Solute Au atoms in TiB2 (P6/mmm) (Δμi ≤ 0 and vacancy E_f ≥ 0 as the only bounds on the rich limits, no limits from other compounds) was studied in optB86b-vdW on r²SCAN geometries (remark: the same calculation in r2SCAN missed its lab check; may not be converged with the cell's size; this route is in doubt), where its Q (V_Ti mechanism, equilibrium, Ti-rich, from the most stable site) equals 12.25 eV and its activation energy for Ti-vacancy-mediated diffusion at equilibrium under B-rich conditions, referenced to the most stable site equals 6.68 eV.